DFT results

1. CdSbScS4 (I-4): GGA-PBEsol density 3.642 g/cc, ⟨d_NN⟩ 2.480 Å, lattice constant a 5.601 Å, lattice constant c 11.84 Å, average Sc-site bond length (4 nearest neighbors) 2.441 Å
2. Sn2SO3 (R-3m): r²SCAN density 5.309 g/cc, ⟨d_NN⟩ 2.178 Å, lattice constant a 6.728 Å, lattice constant c 15.20 Å, average O-site bond length (3 nearest neighbors) 2.114 Å
3. Ge2SiC (R3m), under an applied pressure of 12 GPa: GGA-PBE density 5.419 g/cc, ⟨d_NN⟩ 2.036 Å, minimum first-shell distance around Ge 2.065 Å, maximum first-shell bond length around germanium 2.895 Å, (V − V_0)/V_0 -12.69 %
4. Pb3SnSSe2Te (Fmmm): GGA-PBEsol density 7.720 g/cc, ⟨d_NN⟩ 2.991 Å, lattice constant a 8.610 Å, b-axis length 12.27 Å, lattice constant c 17.23 Å